First-principles data

## rhombohedral Y₃MgNi₂Bi₄ [R3m]
HSE06+D3 results
density: 8.63 g/cm³

## tetragonal TlAg₁₅Mg₈Ge₈Se₃₂ [P4̄], (110) slab
DFT (r2SCAN) results
remark: may be polar
surface energy: 0.41 J/m2

## tetragonal In₅SbAs₄ [I4̄]
hybrid DFT (HSE06) results
formation energy: -0.31 eV/atom

## tetragonal BaAl₄ [I4/mmm]
DFT (r2SCAN) results
bulk modulus: 54 GPa

## Au4Si5O12 [I-4]
hybrid DFT (HSE06) results
net magnetic moment: 0.00 μB/atom

## monoclinic BaCu₇HgIn₇O₁₆ [C2/m], (130) slab
DFT (r2SCAN) results
surface energy: 0.72 J/m2

## triclinic Cu₂ReO₅ [P1̄]
DFT (r2SCAN) results
shear modulus: 15 GPa
Young's modulus: 40 GPa

## AgSbO3 [F-43m]
DFT (r2SCAN) results
density: 6.79 g/cm³
energy above competing phases: -57 meV/atom
cohesive energy: 3.94 eV/atom

## tetragonal Pt₆GeSi [I4̄2m], (213) slab
DFT (r2SCAN) results
surface energy: 1.56 J/m2

## hexagonal La₃Mg₃Ni₂Zn [P6̄2m]
DFT (PBEsol) results
volume: 22.2 Å³/atom

## orthorhombic AlV₂O₄ [Pmma]
DFT (r2SCAN) results
mean surface energy of the equilibrium shape: 1.63 J/m²
share of the equilibrium shape on its main form of face: 32 %
flatness of the equilibrium shape: 1.13
elongation of the equilibrium shape: 1.08
sphericity of the equilibrium shape: 0.90
formation energy of a 5 nm particle: -2.661 eV per atom

## tetragonal TlCuMgCdS₄ [I4̄]
r2SCAN+rVV10 results
bulk modulus: 65 GPa

## cubic Ca₂Sn
r2SCAN+rVV10 results
density: 3.11 g/cm³
energy above competing phases: 25 meV/atom
cohesive energy: 3.38 eV/atom
experiment: Ca2Sn (Pnma): density = 3.47 g/cm³ (single crystal, 273 K)

## KVN2 [C2/c]
DFT (r2SCAN) results
density: 2.88 g/cm³
energy above competing phases: 19 meV/atom
cohesive energy: 4.70 eV/atom

## orthorhombic TlIn₃O₃(OH)₅F [Pmn2₁]
DFT (r2SCAN) results
electronic permittivity by r2SCAN: 3.62

## tetragonal Rb₈Hg₄InSn₂VTe₁₆ [P4̄2m]
r2SCAN+rVV10 results
volume: 35.4 Å³/atom